Simulation summary

With r2SCAN+rVV10, we obtain for a (01-16)-oriented surface of Rb2Na2Sn2Sb2BrCl (P-3m1, #164) a specific surface energy of 0.48 J/m2.
With r2SCAN meta-GGA, we obtain for the (010) surface of Y4Sb3O12(AsO4) (C2) a specific surface energy of 1.03 J/m2.
Calculations on the (100) surface of MgAlSiAs3 (C2221) with r2SCAN meta-GGA yield a specific surface energy of 0.91 J/m2.
Calculations on the (112) surface of Li3Pt2In3 (P-4m2) with r2SCAN meta-GGA yield a specific surface energy of 0.90 J/m2.
With r2SCAN meta-GGA, we obtain for a (116)-oriented surface of Be4Si3P2Se3 (P-4m2, #115) a specific surface energy of 0.95 J/m2.
With r2SCAN meta-GGA, we obtain for a (10-17)-oriented surface of Nd4Ti3O12 (R-3, #148) a specific surface energy of 1.22 J/m2.
Calculations on a (112)-oriented surface of SrCaAuBi (P4/nmm, #129) with r2SCAN meta-GGA yield a specific surface energy of 0.56 J/m2.
With r2SCAN meta-GGA, we obtain for a (100)-oriented surface of ScGaAl2O6 (Pna21, #33) a specific surface energy of 1.74 J/m2.
With r2SCAN meta-GGA, we obtain for a (0001)-oriented surface of Re6OsIr (P-3m1, #164) a specific surface energy of 2.86 J/m2.
Calculations on a (001)-oriented surface of MgZnTe2 (P-4m2, #115) with r2SCAN+rVV10 yield a specific surface energy of 0.48 J/m2.
With r2SCAN+rVV10, we obtain for a (110)-oriented surface of Sr3Bi2O (Cmcm, #63) a specific surface energy of 0.65 J/m2.
With r2SCAN meta-GGA, we obtain for a (112)-oriented surface of SrCaAuSb (P4/nmm, #129) a specific surface energy of 0.60 J/m2.
With r2SCAN meta-GGA, we obtain for a (11-23)-oriented surface of rhombohedral Ni3C (non-spin-polarized) a specific surface energy of 2.08 J/m2.
Calculations on a (101)-oriented surface of Ag2InGaTe4 (I-4, #82) with r2SCAN meta-GGA yield a specific surface energy of 0.30 J/m2.
With r2SCAN+D4, we obtain for a (061)-oriented surface of ZrTe3 (Cmcm, #63) a specific surface energy of 0.17 J/m2.
Calculations on a (10-11)-oriented surface of RuSi3 (P63/mmc, #194) with r2SCAN meta-GGA (remark: perhaps lowered by a distortion) yield a specific surface energy of 0.03 J/m2.